Q: What does harmonic transition-state theory on r²SCAN+rVV10//rev-vdW-DF2 give for the reaction TiBr* → Ti* + Br* on Al-terminated Al$_{3}$Ti(110) precovered with 5.7 Al(CH$_{3}$) per nm² (1.4 nm² cell) (remark: the same calculation in rev-vdW-DF2 missed its lab check on clean surfaces' barriers; the layer rearranges into a lower form than its reference; an adsorbed state may be short-lived; the layer has a lower arrangement that the search missed; the barrier may be too high, as the path starts above the reactants' lowest state; the saddle has no imaginary mode on a rigid slab; counts from the reactant's rearranged layer; the top may be too high, as its layer is in a higher form than the reactant's; the search may have missed a lower arrangement of the layer)?
A: The log10 of the reverse rate constant in s⁻¹ at 300 °C, per site at unit coverages is 2.9.

Task: estimate the B3LYP-D4/C-PCM result for the first transition state in the aqueous cleavage of the Al-N bond of AlCl2(H2O)-NH2 (a cluster model of AlN) by H3PO4 (3 further explicit waters, etchant at 1 mol/L, a path on which the metal first binds the new group; at this point: Al-O forms).
Answer: Al–N(leaving group) distance 1.972 angstrom, imag. freq. (abs. value) 40 cm-1, bond-forming Al–O distance 3.067 angstrom and angle between the forming bond and the leaving-group bond 67 degrees

Task: estimate the optB86b-vdW on r²SCAN geometries result for Bi on Si's site in ZrSi2 in Cmcm (the lowest of the inequivalent sites, rich limits set by the pure elements or spontaneous vacancies, ignoring other compounds) (remark: not checked against measurements).
Answer: heat of solution of bulk bismuth at the Zr-rich limit 0.83 eV and heat of solution of bulk bismuth at the Si-rich limit 1.83 eV

Task: estimate the PBE0-D3(BJ)/SMD//B3LYP-D4 with no outer waters result for the aqueous conversion of [Zn(C5H7O2)2(H2O)2] (octahedral, singlet, ligand bound by 4 carbonyl O) to [Zn(C5H7O2)2(H2O)] (trigonal bipyramidal, singlet, ligand bound by 4 carbonyl O) (balanced by liquid water; ligand, in any protonation state: acetylacetonate) (remark: not checked against measurements).
Answer: standard Gibbs free energy change at 25 °C -6.9 kJ mol⁻¹

Task: estimate the r²SCAN on HSE06 geometries result for Cr$_\text{Ge}$ in Ge (germanium) (at the measured lattice, charge 0, spin 1, about Td symmetry, nucleus: Cr with 4 Ge at 2.47 to 2.48 Å, part of the defect and with the most spin) (remark: may be spin-contaminated).
Answer: atomic spin population (Voronoi partitioning) 3.273 electrons

Q: What does PBE0-D3(BJ) give for the gas-phase reaction TaMe5 + NH3 → TaMe4(NH2) + CH4 (remark: not checked against measurements)?
A: The ΔrS(298 K, 1 bar) is -14 J/(mol K).

Q: What does HSE give for Cr on Hf's site in HfZrO4 in Pc (net spin 3 μB at charge -1 and 4 μB at charge -2) (remark: the host also self-traps holes; such values missed their lab check)?
A: The PL FWHM (0 K, hole capture, initial charge -2) is 0.57 eV.

Q: What does r²SCAN give for a Ga atom (with a share of the trapped electrons; neighbours O at 1.93, 1.96, 1.98 and 1.98 Å; nearest metal Ga at 2.53 Å; 1.55 Å from the defect) at an O vacancy (charge 0; the missing O was bonded to 3 Ga; nearest metals Ga at 1.4 Å, Ga at 1.5 Å, Ga at 2.3 Å, Ga at 3.3 Å and Ga at 3.3 Å) in Ga$_{2}$O$_{3}$ (amorphous) (remark: a learned potential made the glass)?
A: The change in s-orbital occupation in the atomic sphere relative to the same atom in the defect-free structure is 0.06.

Q: What does RPBE//rev-vdW-DF2 give for the reaction Sc(MeCp)3* → Sc(MeCp)2* + (MeCp)* on Al/Sc-terminated Al3Sc(111) precovered with 6.9 CH3 per nm² (2.03 nm² cell) (remark: only an estimate, as no saddle converged)?
A: The energy of the activated complex relative to the reactant in the gas phase is 3.37 eV.

Task: estimate the r²SCAN-D4//ωB97X-D3(BJ) result for the gas-phase dissociative electron attachment e⁻ + CrCpF → CrF⁻ + Cp (remark: not checked against measurements).
Answer: thermochemical threshold at 0 K 2.32 eV

Q: What does HSE give for the Ca$_\text{Al}$–Zn$_\text{Al}$ center in α-alumina (charge -1, spin 1/2, about C1 symmetry, nucleus: Al with 6 O at 1.85 to 1.96 Å, 1.91 Å from the atom with the most spin)?
A: The ²⁷Al C$_{Q}$ is 3.69 MHz, the quadrupolar asymmetry parameter η$_{Q}$ is 0.62, the atomic spin population (Voronoi partitioning) is 0.002 electrons, the atomic s spin population ρ$_{s}$ (PAW sphere) is -0.001 electrons and the N$_{d}$↑ − N$_{d}$↓ in the atom's PAW sphere is 0.002 electrons.

Task: estimate the HSE result for the Nb$_\text{Zr}$–F$_\text{i}$ center in monoclinic zirconia (charge +1, spin 1/2, about C1 symmetry, nucleus: Nb with 7 O at 1.91 to 2.33 Å, part of the defect, 3.91 Å from the atom with the most spin) (remark: a lower, rearranged state exists).
Answer: atomic spin population (Voronoi partitioning) 0.000 electrons

Q: What does DD-r²SCAN give for Ge$_\text{Zn}$ in ZnTe (zinc telluride) (in its lowest form at each charge) (remark: not checked against measurements)?
A: The ε(+1/0) − E$_{v}$ is 0.93 eV, the dε(+1/0)/dP, referenced to the VBM is 19 meV/GPa and the rate of change with pressure of E$_{C}$ − E$_{T}$ for the (+1/0) level is 86 meV/GPa.

Q: What does PBEsol ΔSCF on r²SCAN+rVV10 geometries give for a C atom (in C4H12HfN2; bonded to 3 H and N; C-N 1.44 Å) of the adsorbed product of the step Hf(NMe2)3* → Hf(NMe2)2* + NMe2* (earlier: Hf(NMe2)4 dissociates at its bond to NMe2) on clean TiN(100) (coverage 0.86 per nm²) (remark: not checked against measurements; the program warned about the relaxation's electronic state; the product may have lower forms; the hole is probably overscreened in this small cell)?
A: The core-level C 1s binding-energy shift (relative to C bonded to 3 H and N in gaseous Hf(NMe2)4, a mean over 8 such atoms, after adding the adsorbate-free surface's work function) is -1.74 eV.

Task: estimate the BEEF-vdW on rescaled rev-vdW-DF2 geometries result for H substituted for a single top-layer atom at the (0001) face of ferromagnetic Co (H sits at the side of the vacancy, whose formation is included) (remark: the same calculation in rev-vdW-DF2 missed its lab check on pure metals; metastable, as the impurity lies lower away from the site).
Answer: substitution energy of H for Co, H from gaseous ½ H$_{2}$, Co returned to ferromagnetic solid Co 1.02 eV and energy of the impurity at this site relative to the same kind of site 4.0 Å deep (negative means more stable here) -0.99 eV

Task: estimate the LDA on PBEsol geometries result for Ta$_{54}$Ti$_{36}$N$_{10}$ in the amorphous state (melt-quenched) (remark: a learned potential made the glass).
Answer: density of states at the Fermi energy N(E$_{F}$) 0.98 states/(eV atom)

Task: estimate the ωB97X-D3(BJ) result for the reactant complex of the gas-phase ligand exchange PtH2(CH3)Cp + BH3 → PtH3Cp + BH2CH3 (singlet).
Answer: B-C internuclear distance for the bond formed in going from reactants to products 3.17 angstrom and bond order (Mayer) of the B–C bond formed on going from reactants to products 0.00

Task: estimate the rev-vdW-DF2//r²SCAN+rVV10 result for the ligand transfer Cl* + Hhfac → hfac* + HCl, which hands hfac to a top Ga atom (originally bonded to 3 N and 2 Cl) on GaN(0001) with Cl:Ga(top) = 3:4 (1.05 nm² cell) (remark: r2SCAN+rVV10 missed its lab check on barriers; a higher saddle may lie on the way; a lower path may exist; other bonds change too; the polar slab has an unscreened field).
Answer: E$_{a}$,rev (from the adsorbed products) 0.34 eV

Q: What does r²SCAN+rVV10 give for the reaction Ge-O + NH3 → Ge-NH2 + H-O of one molecule with one Ge-O bond in amorphous phase of GeO$_{2}$ (at one 1.77 Å bond picked for a low transition state, with the attacked Ge bonded to 4 O, and the leaving O to 2 Ge at an angle of 114° to the bond, before the molecule comes) (remark: a learned potential made the glass)?
A: The net Bader charge of the germanium atom under attack is 2.50 e and the Bader charge of the leaving oxygen is -1.21 e.

Q: What does r²SCAN give for the N$_\text{As}$–V$_\text{As}$ center in GaAs (gallium arsenide) (charge +3, atom: N with 4 Ga at 1.97 to 2.12 Å, part of the defect)?
A: The ground-state q$_{Bader}$(N) is -1.34 e.

Q: What does rev-vdW-DF2 give for an ordered monolayer of the thiol C4H10S (R-SH → RS* + H*, R = butyl, H* on a surface anion) on bare tetragonal SrTiO3(001), SrO-ended (3.3 molecules per nm², 1 per cell) (remark: this kind of calculation missed its lab check)?
A: The monolayer thickness (top atom of the uncoated surface to top atom of the molecules, excluding H) is 4.8 angstrom.

Q: What does HSE06 + a hydrogenic model with r²SCAN's band mass give for Gd on Mg's site in MgZn3Se4 in P-43m (an ordered alloy) (remark: the host's gap may be too narrow; this method missed its lab check; 4f levels left out)?
A: The ε(+1/0) − E$_{v}$ is 2.61 eV and the E$_{c}$ − ε(+1/0) is 0.03 eV.

Task: estimate the HSE result for N_Ge + H near the GeO$_{2}$/Ge(001) interface (4.0 Å into the Ge from interface 1) (remark: one site in one model; not checked against measurements).
Answer: energy released on binding a free H atom, with the defect in charge state 0 both before and after 3.17 eV, energy released on binding a free H atom, with the defect in charge state -1 both before and after 2.58 eV, binding energy referenced to a single H atom in vacuum (p-type limit with E$_{F}$ at the Ge VBM, positive for exothermic binding) 3.17 eV, binding energy relative to an isolated H atom with the Fermi level at Ge midgap (positive = bound) 2.87 eV and energy gained on binding a free hydrogen atom when the Fermi level lies at the conduction band minimum of germanium 2.75 eV

Task: estimate the r²SCAN+rVV10 result for the reaction O(surface) + 1/2 S2(g) → S(surface) + 1/2 O2(g) on initially bare α-MoO3(010), after replacing 3.1 O per nm² by S (1.29 nm² cell) (remark: not checked against measurements; the slab may be too thin).
Answer: mean ΔE$_{rxn}$ from zero up to this coverage 1.54 eV

Task: estimate the optB88-vdW on rev-vdW-DF2 geometries result for an ordered monolayer of the carboxylic acid C9H18O2 (R-COOH → RCOO* + ½ H2, R = octyl) on clean TiC(100) surface (3.57 molecules per nm², 1 per cell) (remark: not checked against measurements; noisy by about 0.05 eV).
Answer: work function of the bare surface 4.70 eV

Q: What does RPBE on r²SCAN geometries give for cobalt diffusion by exchange with a vacancy in Ag (silver) in Fm$\bar{3}$m, cubic (on Ag's site, paired with a vacancy of Ag) (remark: not checked against measurements)?
A: The 3D migration barrier is 0.65 eV, the highest saddle-point energy for solute jumps, relative to the most stable solute–vacancy pair is 0.65 eV and the E$_{b}$(solute–vacancy), with E$_{b}$ > 0 for attraction is 0.01 eV.

Q: What does r²SCAN+rVV10//rev-vdW-DF2 give for CH$_{3}$OH(ads) → CH$_{3}$O(ads) + H(ads) on Ru(10$\bar{1}$5) with 2.2 nm⁻² of preadsorbed trimethylenemethane (1.35 nm² cell, tmm: trimethylenemethane) (remark: the same calculation in rev-vdW-DF2 missed its lab check on clean surfaces' barriers; the layer has a lower arrangement that the search missed; counts from the reactant's rearranged layer; the top may be too high, as its layer is in a higher form than the reactant's; the search may have missed a lower arrangement of the layer)?
A: The transition-state energy relative to that on the clean surface, both referenced to the gas phase is 0.36 eV.

Task: estimate the RPBE on rescaled r²SCAN geometries result for an excess chlorine atom in a-Ti$_{42}$C$_{17}$N$_{41}$ (in one cell, at the most stable site, with nearby atoms Ti 2.36, Ti 2.37, Ti 2.44 Å away, without zero-point energy) (remark: not checked against measurements; a site's energy may be too low, if the glass itself settled; a most stable site has a host atom moved to another place, and a lower one may have been missed; a learned potential made the glass).
Answer: solution energy E$_{s}$ per dissolved atom at the energetically preferred site, from Cl$_{2}$ gas -1.01 eV

Q: What does PBEsol on r²SCAN+rVV10 geometries give for a short-circuited CoSi$_{2}$(001)/Hf$_{0.5}$Zr$_{0.5}$O$_{2}$(001)/CoSi$_{2}$(001) capacitor with a ferroelectric Pca2_1 film and Si-terminated electrodes (8 cation planes thick, ordered alloy, fluorite-type CoSi2 strained to fit the film, abrupt single-domain model, polarization counted from cubic fluorite, with 1/2 F added for each outermost cation at its top interface, polarized away from the top interface) (remark: not checked against measurements; the electrode is strained by up to 5.1%; an electrode reconstructed)?
A: The top-interface n-type SBH change from its stoichiometric value is -0.02 eV.

Task: estimate the DD-r²SCAN result for Bi$_\text{Y}$ in cubic yttrium oxide in Ia$\bar{3}$, cubic (in its lowest form at each charge) (remark: not checked against measurements).
Answer: minimum principal component of the elastic dipole tensor, charge state +2, Fermi level at the valence band maximum (positive for expansion) -4.2 eV, intermediate principal value of the force dipole tensor (elastic dipole, positive for dilation of the crystal) in the +2 charge state, E$_{F}$ at the valence band top -4.2 eV and largest eigenvalue of the defect force-dipole tensor at charge +2, with the Fermi level at the valence band edge (positive when the defect expands the lattice) -1.8 eV

Q: What does r²SCAN give for Re$_\text{Si}$ in 4H-silicon carbide (4H polytype, charge -1, on the Si site with 4 C at 1.89 to 1.90 Å) (remark: such values missed their lab check; the frozen core may make Si's shifts 10 to 20% too large)?
A: The Si 2p E$_{B}$(defective) − E$_{B}$(pristine) in the initial-state picture for an atom 3.0 Å from the defect centre is -0.48 eV, the initial-state Si 2p core-level shift (CLS) in binding energy vs. pristine bulk, mean over 8 atoms 3.1 Å from the defect centre is -0.49 eV and the initial-state Si 2p core-level shift (CLS) in binding energy vs. pristine bulk, mean over 2 atoms 3.2 Å from the defect centre is -0.46 eV.

Task: estimate the r²SCAN result for a suspended 2.05 nm diameter [110]-oriented nanowire of Au (gold) in Fm$\bar{3}$m, cubic (55 atoms per repeat) (remark: this method missed its lab check on elements' work functions).
Answer: WF 5.08 eV